| Formula | System | Method | Remark | Result |
|---|---|---|---|---|
| amorphous mixed oxide of indium, gallium and zinc in the atomic proportions 1:4:1 | O atom (bonded to 1 In, 1 Ga and 1 Zn; 2.66 Å from the defect) at an O vacancy (charge +2; the missing O was bonded to 2 Ga and 1 Zn; nearest metals Zn at 2.0 Å, Ga at 2.4 Å, Ga at 3.0 Å, Zn at 3.5 Å and In at 3.6 Å) | HSE06 on r²SCAN geometries | such values missed their lab check; a learned potential made the glass | ¹⁷O C_Q 4.74 MHz |
| a-GaZnO (Ga:Zn = 5:1) | O atom (bonded to 3 Ga at 1.80 to 1.88 Å), defect-free, quenched sample 4 | r²SCAN | such values missed their lab check; a learned potential made the glass | ¹⁷O C_Q 4.61 MHz; electric-field-gradient (EFG) asymmetry η 0.56 |
| a-InZnO (In:Zn = 1:1) | O atom (bonded to 2 In and 2 Zn; 2.68 Å from the defect) at an O vacancy holding two H (charge +2; as one H on metal and a hydroxyl; the missing O was bonded to 2 In and 2 Zn; nearest metals Zn at 1.9 Å, In at 2.1 Å, Zn at 2.6 Å, In at 3.0 Å and In at 3.6 Å) | HSE06 on r²SCAN geometries | such values missed their lab check; a learned potential made the glass | ¹⁷O C_Q 2.18 MHz |
| a-InZnO (In:Zn = 5:1) | O atom (of a hydroxyl; neighbours Zn at 2.06 Å (which has 4 O), In at 2.21 Å (5 O), In at 2.46 Å (6 O); H at 0.972 Å; 0.97 Å from the defect) at an O vacancy holding two H (charge +2; as one H on metal and a hydroxyl; the missing O was bonded to 3 In; nearest metals In at 2.0 Å, In at 2.1 Å, In at 2.3 Å, Zn at 3.4 Å and In at 3.6 Å) | r²SCAN | such values missed their lab check; a learned potential made the glass | ¹⁷O C_Q -5.77 MHz; electric-field-gradient (EFG) asymmetry η 0.54 |
| a-GaZnO (Ga:Zn = 1:1) | O atom (bonded to 1 Ga and 3 Zn; 3.26 Å from the defect) at an O vacancy with one H 2.4 Å away (charge -1; as H on metal; the missing O was bonded to 1 Ga and 2 Zn; the metals nearest to the vacant site are Ga at 1.4 Å, Zn at 1.6 Å, Zn at 1.7 Å, Ga at 3.3 Å and Ga at 3.4 Å) | r²SCAN | such values missed their lab check; a learned potential made the glass; metals trap two of the electrons | ¹⁷O C_Q -2.38 MHz; electric-field-gradient (EFG) asymmetry η 0.61 |
| amorphous mixed oxide of indium, gallium and zinc in the atomic proportions 1:3:6 | O atom (neighbours Ga at 1.94 Å (which has 4 O), Zn at 1.96 Å (4 O), Zn at 1.97 Å (4 O), Zn at 2.01 Å (3 O); 2.57 Å from the defect) at an O vacancy (charge +2; the missing O was bonded to 4 Zn; nearest metals Zn at 2.4 Å, Zn at 2.8 Å, Zn at 3.0 Å, Zn at 3.1 Å and Ga at 3.6 Å) | HSE06 on r²SCAN geometries | such values missed their lab check; a learned potential made the glass; includes a lasting rearrangement of the glass | ¹⁷O C_Q 3.46 MHz; electric-field-gradient (EFG) asymmetry η 0.62 |
| a-InGaO (In:Ga = 2:1) | O atom (bonded to 1 In and 2 Ga; 2.53 Å from the defect) at interstitial H (charge -1; as H on metal; nearest metals Ga at 1.6 Å, In at 2.5 Å, In at 2.8 Å, In at 3.0 Å and Ga at 3.2 Å) | HSE06 on r²SCAN geometries | such values missed their lab check; a learned potential made the glass; usually not the lowest form at this charge; the sign means little, as η is near 1 | ¹⁷O C_Q -5.55 MHz |
| amorphous In-Ga-Zn oxide (In:Ga:Zn = 2:3:1) | O atom (bonded to 1 In and 2 Ga; 2.51 Å from the defect) at an O vacancy holding one H (charge -1; as H on metal; the missing O was bonded to 1 In and 2 Ga; nearest metals In at 1.8 Å, Ga at 1.8 Å, Ga at 2.4 Å, Zn at 2.8 Å and In at 2.9 Å) | LAK on r²SCAN geometries | such values missed their lab check; a learned potential made the glass; metals trap two of the electrons, and in HSE06 such forms are almost never as stable as charge +1 | ¹⁷O C_Q 4.31 MHz |
| amorphous In-Ga-Zn oxide (In:Ga:Zn = 1:2:1) | O atom (bonded to 2 In, 1 Ga and 1 Zn; 3.45 Å from the defect) at interstitial H (charge +1; as a hydroxyl; nearest metals Ga at 2.4 Å, Zn at 2.6 Å, Ga at 2.7 Å, Ga at 3.3 Å and In at 3.4 Å) | r²SCAN | such values missed their lab check; a learned potential made the glass | ¹⁷O C_Q 4.73 MHz; electric-field-gradient (EFG) asymmetry η 0.14 |
| amorphous mixed oxide of indium, gallium and zinc in the atomic proportions 3:1:1 | O atom (bonded to 3 In and 1 Zn; 3.16 Å from the defect) at interstitial H (charge +1; as a hydroxyl; nearest metals Zn at 2.4 Å, Zn at 2.4 Å, In at 2.7 Å, In at 2.9 Å and Ga at 3.0 Å) | HSE06 on r²SCAN geometries | such values missed their lab check; a learned potential made the glass | ¹⁷O C_Q -1.54 MHz |
| amorphous In-Ga-Zn oxide (In:Ga:Zn = 5:1:6) | O atom (bonded to 3 In and 1 Zn; 3.95 Å from the defect) at an O vacancy holding two H (charge +2; as one H on metal and a hydroxyl; the missing O was bonded to 4 Zn; nearest metals Zn at 1.9 Å, Zn at 1.9 Å, Zn at 2.0 Å, Zn at 2.0 Å and Ga at 3.6 Å) | LAK on r²SCAN geometries | such values missed their lab check; a learned potential made the glass | ¹⁷O C_Q 1.79 MHz |
| a-InZnO (In:Zn = 1:2) | O atom (neighbours Zn at 1.97 Å (which has 4 O), In at 2.07 Å (5 O), Zn at 2.10 Å (5 O), Zn at 2.41 Å (4 O); 2.37 Å from the defect) at an O vacancy (charge +2; the missing O was bonded to 2 In and 2 Zn; nearest metals Zn at 2.3 Å, Zn at 2.3 Å, In at 2.7 Å, In at 3.0 Å and Zn at 3.0 Å) | LAK on r²SCAN geometries | such values missed their lab check; a learned potential made the glass | ¹⁷O C_Q 3.06 MHz; electric-field-gradient (EFG) asymmetry η 0.07 |
| a-InGaO (In:Ga = 1:1) | O atom (bonded to 2 In and 1 Ga at 1.83 to 2.15 Å), defect-free, quenched sample 8 | HSE06 on r²SCAN geometries | such values missed their lab check; a learned potential made the glass | ¹⁷O C_Q 4.29 MHz |
| amorphous mixed oxide of indium, gallium and zinc in the atomic proportions 10:1:1 | O atom (bonded to 3 In and 1 Ga; 3.37 Å from the defect) at an O vacancy with one H 3.6 Å away (charge -1; as H on metal; the missing O was bonded to 3 In and 1 Zn; the metals nearest to the vacant site are In at 1.7 Å, In at 2.0 Å, In at 2.3 Å, In at 3.5 Å and In at 3.9 Å) | r²SCAN | such values missed their lab check; a learned potential made the glass; it may ionize in a larger cell; metals trap two of the electrons, and in HSE06 such forms are almost never as stable as charge +1 | ¹⁷O C_Q 3.79 MHz; electric-field-gradient (EFG) asymmetry η 0.26 |
| amorphous mixed oxide of indium, gallium and zinc in the atomic proportions 3:1:2 | O atom (bonded to 3 In and 1 Zn; 3.17 Å from the defect) at an O vacancy with one H 4.4 Å away (charge -1; as H on metal; the missing O was bonded to 3 In; the metals nearest to the vacant site are In at 1.5 Å, In at 2.2 Å, Ga at 2.5 Å, In at 2.7 Å and In at 3.5 Å) | LAK on r²SCAN geometries | such values missed their lab check; a learned potential made the glass; it may ionize in a larger cell; metals trap two of the electrons, and in HSE06 such forms are almost never as stable as charge +1; includes a lasting rearrangement of the glass | ¹⁷O C_Q -1.66 MHz |
| amorphous mixed oxide of indium, gallium and zinc in the atomic proportions 3:2:1 | O atom (bonded to 2 In, 1 Ga and 1 Zn; 3.70 Å from the defect) at interstitial H (charge +1; as a hydroxyl; nearest metals Ga at 2.4 Å, In at 2.6 Å, Ga at 2.7 Å, Ga at 2.7 Å and In at 3.2 Å) | LAK on r²SCAN geometries | such values missed their lab check; a learned potential made the glass; the sign means little, as η is near 1 | ¹⁷O C_Q -2.35 MHz |